DFT-r2SCAN run on CrB-type yttrium monosilicide finished: phonon-limited resistivity at 300 K along the best direction = 11.60 μΩ cm, ratio of the highest to the lowest resistivity by direction = 6.25, phonon-limited resistivity at 77 K by Ziman's formula in r2SCAN = 2.67 μΩ cm, rise of the phonon-limited resistivity with temperature at 300 K in r2SCAN = 0.39 % per K, Drude lifetime of the electrons at 300 K in r2SCAN = 14.4 fs, plasma energy in r2SCAN = 3.79 eV
DFT-PBEsol run on tetragonal Ge2 Rh2 Sr1 (space group I4/mmm) finished: phonon-limited resistivity at 300 K along the best direction = 10.06 μΩ cm, ratio of the highest to the lowest resistivity by direction = 1.98, phonon-limited resistivity at 77 K by Ziman's formula = 2.48 μΩ cm, rise of the phonon-limited resistivity with temperature at 300 K = 0.36 % per K, Drude lifetime of the electrons at 300 K = 20.0 fs, plasma energy in PBEsol = 4.04 eV
DFT-PBEsol run on Rh2P (space group Fm-3m) finished: phonon-limited resistivity at 300 K along the best direction = 3.88 μΩ cm, ratio of the highest to the lowest resistivity by direction = 1.00, phonon-limited resistivity at 77 K by Ziman's formula = 0.50 μΩ cm, rise of the phonon-limited resistivity with temperature at 300 K = 0.383 % per K, Drude lifetime of the electrons at 300 K = 27.2 fs, plasma energy in PBEsol = 6.81 eV
DFT-PBEsol run on tetragonal Al4 Sr1 (space group I4/mmm) finished: phonon-limited resistivity at 300 K along the best direction = 16.31 μΩ cm, ratio of the highest to the lowest resistivity by direction = 3.11, resistivity at 300 K of a square wire 8 nm wide = 34.4 μΩ cm, product of density and phonon-limited resistivity at 300 K = 61.5 μΩ cm g/cm³
DFT-r2SCAN run on Li2PtH2 (space group I4/mmm) finished: phonon-limited resistivity at 300 K along the best direction = 2.67 μΩ cm, ratio of the highest to the lowest resistivity by direction = 42.35, phonon-limited resistivity at 77 K by Ziman's formula in r2SCAN = 0.71 μΩ cm, rise of the phonon-limited resistivity with temperature at 300 K in r2SCAN = 0.45 % per K, Drude lifetime of the electrons at 300 K in r2SCAN = 49.5 fs, plasma energy in r2SCAN = 4.42 eV
DFT-PBEsol run on hexagonal B1 Si2 Ti6 (space group P-62m) finished: phonon-limited resistivity at 300 K along the best direction = 13.93 μΩ cm, ratio of the highest to the lowest resistivity by direction = 4.86, phonon-limited resistivity at 77 K by Ziman's formula = 2.59 μΩ cm, rise of the phonon-limited resistivity with temperature at 300 K = 0.41 % per K, Drude lifetime of the electrons at 300 K = 19.6 fs, plasma energy in PBEsol = 2.90 eV
DFT-r2SCAN run on tetragonal La1 Os1 Pt1 Si2 (space group I-4m2) finished: phonon-limited resistivity at 300 K along the best direction = 9.87 μΩ cm, ratio of the highest to the lowest resistivity by direction = 2.53, phonon-limited resistivity at 77 K by Ziman's formula in r2SCAN = 2.43 μΩ cm, rise of the phonon-limited resistivity with temperature at 300 K in r2SCAN = 0.378 % per K, Drude lifetime of the electrons at 300 K in r2SCAN = 18.1 fs, plasma energy in r2SCAN = 4.04 eV
DFT-PBEsol run on ZrAgSn (space group P63mc) finished: phonon-limited resistivity at 300 K along the best direction = 28.97 μΩ cm, ratio of the highest to the lowest resistivity by direction = 5.06, phonon-limited resistivity at 77 K by Ziman's formula = 12.50 μΩ cm, rise of the phonon-limited resistivity with temperature at 300 K = 0.35 % per K, Drude lifetime of the electrons at 300 K = 10.0 fs, plasma energy in PBEsol = 2.80 eV
DFT-PBEsol run on cubic ordered CaMg0.5Cd0.5 (space group Fm-3m) finished: phonon-limited resistivity at 300 K along the best direction = 12.92 μΩ cm, ratio of the highest to the lowest resistivity by direction = 1.00, phonon-limited resistivity at 77 K by Ziman's formula = 2.54 μΩ cm, rise of the phonon-limited resistivity with temperature at 300 K = 0.35 % per K, Drude lifetime of the electrons at 300 K = 13.1 fs, plasma energy in PBEsol = 5.37 eV
DFT-PBEsol run on trigonal Cu1 Pd1 Sn2 (space group P-3m1) finished: phonon-limited resistivity at 300 K along the best direction = 7.42 μΩ cm, ratio of the highest to the lowest resistivity by direction = 1.63, phonon-limited resistivity at 77 K by Ziman's formula = 1.75 μΩ cm, rise of the phonon-limited resistivity with temperature at 300 K = 0.35 % per K, Drude lifetime of the electrons at 300 K = 10.8 fs, plasma energy in PBEsol = 7.28 eV
DFT-PBEsol run on tetragonal Ni1 Pt2 Zr1 (space group I4/mmm) finished: phonon-limited resistivity at 300 K along the best direction = 14.69 μΩ cm, ratio of the highest to the lowest resistivity by direction = 1.01, phonon-limited resistivity at 77 K by Ziman's formula = 2.53 μΩ cm, rise of the phonon-limited resistivity with temperature at 300 K = 0.35 % per K, Drude lifetime of the electrons at 300 K = 19.7 fs, plasma energy in PBEsol = 4.11 eV
DFT-PBEsol run on tetragonal Li1 Pt2 Zn1 (space group P4/mmm) finished: phonon-limited resistivity at 300 K along the best direction = 3.83 μΩ cm, ratio of the highest to the lowest resistivity by direction = 1.01, phonon-limited resistivity at 77 K by Ziman's formula = 0.74 μΩ cm, rise of the phonon-limited resistivity with temperature at 300 K = 0.36 % per K, Drude lifetime of the electrons at 300 K = 27.8 fs, plasma energy in PBEsol = 6.76 eV